Crystal & Space group & experiment & Theory & Remark & E$_f$ [eV atom⁻¹] \\
\hline
Ti₆CoCuRh₄ & I4/mmm & - & DFT-LDA & doubtful: it includes the strain energy of another functional's geometry & -0.6 \\
ZrCuGaAl & Pmmm & - & DFT-LDA & - & -0.5 \\
LaS2 & C2/m & LaS2 (phase not stated): formation enthalpy = -156.7 kcal/mol, or -2.265 eV/atom (298 K) & PET-OMAD-S (machine-learned potential) & - & -1.7 \\
ordered TaGe$_{0.5}$Si$_{1.5}$ & Amm2 & - & DFT-LDA & doubtful: it includes the strain energy of another functional's geometry & -0.4 \\
NaAlPH & P6$_3$mc & - & GGA-PBEsol & - & -0.5 \\
Pb$_2$Sc$_2$STe$_4$ & R3m & - & DFT-LDA & doubtful: it includes the strain energy of another functional's geometry & -0.8 \\
HfSnTe₃S & P-1 & - & HSE06+D3(BJ) & doubtful: it includes the strain energy of another functional's geometry & -0.7 \\
AuSnSb$_2$ & Cmmm & - & GGA-PBEsol & - & -0.1 \\